Simulation summary

TASK gives Ca on Ga's site with added H near the interface of Al2O3 on GaN(0001) (3.3 Å into the GaN from interface 1, the Ga face, (0001), of GaN against Al2O3) (remark: one site in one model; one charge is only metastable; involves a charge at which the stack's own anions bond to each other; the same calculation in HSE06 missed its lab check) a trap energy E_T − E_V for the +2/+1 transition, with respect to the GaN valence band of -0.32 eV.
rev-vdW-DF2//r²SCAN+rVV10 predicts that N2O adsorbed on fluorinated rutile SnO2(110), with 4.7 terminal F and 4.7 bridging F per nm² (coverage 0.78 per nm², intact) (remark: not checked against measurements; depends on the slab's thickness) has an adsorption energy (negative if bound) of -0.21 eV.
transition-state theory on RPBE//r²SCAN+rVV10 predicts that the reaction Me* → CH2* + H* (ligand's decomposition on a metal; following CH4 → Me* + H) on bare Cu(111) (0.88 nm² cell) has a log10 of the rate constant in s⁻¹ at 100 °C of -4.7, a log10 of the rate constant in s⁻¹ at 200 °C of -0.9, a log10 of the rate constant in s⁻¹ at 300 °C of 1.5 and a log10 of the rate constant in s⁻¹ at 400 °C of 3.2.
HSE06 ΔSCF on r²SCAN+rVV10 geometries predicts that a Sn atom (bonded to 4 Cl, and to O of the surface) of intact adsorbed SnCl4 on Si(100)(2×1) with 0.5 ML OH and 0.5 ML H paired on each dimer, with OH confined to one side of the row (coverage 0.85 per nm²) (remark: not checked against measurements; the surface is metastable, as it has a lower form; at best metastable, as a reacted form is lower; less sure, as electrons probably drifted into a level that the hole pulls down) has a ΔBE(Sn 3d5/2) vs. gas-phase SnCl₄ (reference Sn bonded to 4 Cl) of -2.78 eV.
harmonic transition-state theory on r²SCAN+rVV10//rev-vdW-DF2 gives MoOCl₄* → MoOCl₃* + Cl* on Mo(110) precovered with 14.3 Al/nm² (1.12 nm² cell) (remark: the same calculation in rev-vdW-DF2 missed its lab check on clean surfaces' barriers; may be too fast, as any rise to the separated fragments isn't counted) a log10 of the reactive sticking probability at 300 °C of 0.0.
transition-state theory with Eckart tunneling on PW6B95-D3(BJ)//ωB97X-D3(BJ) predicts that the gas-phase ligand exchange Cu(hfac)(cod) + AlH3 → CuH(cod) + AlH2(hfac) (cod: 1,5-cyclooctadiene, hfac: hexafluoroacetylacetonate) (remark: not checked against measurements; in ωB97M-V at 300 °C it's limited by collisions, so only an upper bound; overstated, as the saddle lies below the reactants) has a base-10 logarithm of the limiting high-pressure rate constant k_∞ in cm³ molecule⁻¹ s⁻¹ at 100 °C of -9.4, a base-10 logarithm of the limiting high-pressure rate constant k_∞ in cm³ molecule⁻¹ s⁻¹ at 200 °C of -9.3, a base-10 logarithm of the limiting high-pressure rate constant k_∞ in cm³ molecule⁻¹ s⁻¹ at 300 °C of -9.3 and a base-10 logarithm of the limiting high-pressure rate constant k_∞ in cm³ molecule⁻¹ s⁻¹ at 400 °C of -9.3.
RPBE//rev-vdW-DF2 gives EtCpH adsorbed on Al-terminated NiAl(100) (EtCpH: 1-ethylcyclopentadiene) (remark: the same calculation in rev-vdW-DF2 missed its lab check on binding energies) a harmonic Gibbs free energy of adsorption at 10 Pa and 200 °C of 0.15 eV, a harmonic Gibbs free energy of adsorption at 10 Pa and 300 °C of 0.46 eV and a harmonic Gibbs free energy of adsorption at 10 Pa and 400 °C of 0.77 eV.
DFT (r2SCAN) predicts that the vacancy–fluorine complex (V_{O}–F_{O}) in quartz-type germania (charge -1, atom: F with 2 Ge at 2.05 to 2.07 Å and 2 O at 2.65 to 2.66 Å, part of the defect) (remark: the vacancy's electrons may be shared out unevenly) has a F Bader charge q (ground state) of -0.81 e.
PBEsol on r²SCAN geometries gives Sn on Si's site in NbSi2 in P6222 (remark: not checked against measurements) a Sn impurity formation energy, referenced to bulk Sn and bulk Si of 1.57 eV.
ωB97M-V//ωB97X-D3(BJ) gives the gas-phase dissociative ionization e⁻ + Fe(CO)3(py) → Fe(CO)3⁺ + pyridine + 2 e⁻ (py: pyridine) (remark: not checked against measurements; far from the other functionals) a thermodynamic threshold (T = 0 K) of 7.94 eV.
r²SCAN ΔSCF on r²SCAN+rVV10 geometries gives a Si atom (in Cl3Si; bonded to 3 Cl, and to Al of the surface) of the adsorbed product of the step Si2Cl6 → SiCl3* + SiCl3* (SiCl3 = trichlorosilyl) on bare AlN(10-10) (coverage 1.08 per nm²) (remark: not checked against measurements; the product may have lower forms) a ΔBE(Si 2p3/2) vs. Si bonded to 3 Cl and Si in Si₂Cl₆(g) of -1.97 eV, an initial-state contribution to the Si 2p3/2 core-level shift relative to Si bonded to 3 Cl and Si in gas-phase Si₂Cl₆ of -0.73 eV and a final-state contribution to the Si 2p3/2 core-level shift relative to Si bonded to 3 Cl and Si in gas-phase Si₂Cl₆ of -1.24 eV.
r²SCAN on HSE06 geometries predicts that an indium-on-phosphorus antisite defect in indium(III) phosphide (InP) (charge 0, spin 1, about C3v symmetry, nucleus: P with 4 In at 2.55 to 2.56 Å, 8.37 Å from the atom with the most spin, mean of 6 alike) (remark: the isotropic part lacks core polarization) has an isotropic component of the phosphorus-31 hyperfine tensor of 10.7 MHz and an anisotropic part of the ³¹P hyperfine tensor, (A∥ − a_iso)/2 of 3.45 MHz.
DFT (r2SCAN) gives an interstitial O2 molecule in amorphous In-Zn oxide (In:Zn = 1:3) (at a site beside a void where it rests at charge 0 as a triplet O2 molecule, with O bonded to Zn at 2.45 Å, In at 2.46 Å, and O bonded to Zn at 2.34 Å, Fermi level at the conduction band minimum, against O2 gas) (remark: a learned potential made the glass; not checked against measurements, and a related check on crystals missed; without dispersion; one site in one model; in a larger cell the conduction band may take its electrons) a formation energy of the defect in the -2 charge state of 0.22 eV.
HSE06 ΔSCF on r²SCAN geometries predicts that the hydrogen–indium complex (Hᵢ–In_{Ga}) in gallium(III) nitride (GaN) (charge -1, atom: In with 1 H at 1.93 Å and 4 N at 2.14 to 2.15 Å, part of the defect) (remark: such values missed their lab check, which had only other elements) has an In 3d core-level binding energy shift relative to substitutional In on the Ga site in charge state 0 of -0.80 eV.
PW6B95-D3(BJ)//ωB97X-D3(BJ) gives RuCl₄ + H₂O₂ → Ru(OOH)Cl₃ + HCl (gas-phase protonolysis) (remark: the same calculation in ωB97M-V missed its lab check on transition metals' reaction enthalpies; a ground state's spin is unsure) a ΔH_rxn at 298 K of 0.8 kJ mol⁻¹.
r²SCAN ΔSCF predicts that a Zn atom (with a share of the trapped electrons; neighbours O at 1.97, 2.11 and 2.30 Å; nearest metal Ga at 2.44 Å; 2.33 Å from the defect) at interstitial H (charge -1; as a hydroxyl; nearest metals Zn at 2.2 Å, Zn at 2.3 Å, Ga at 2.4 Å, Ga at 2.5 Å and Zn at 2.6 Å) in non-crystalline Ga-Zn oxide of metal composition Ga:Zn = 1:1 (remark: not checked against measurements; a learned potential made the glass; metals trap two of the electrons; includes a lasting rearrangement of the glass; without the cell's charged background, about 0.2 eV higher per unit of positive charge) has a Zn 2p core-level shift (CLS) from the mean Zn binding energy in the pristine film of 0.68 eV.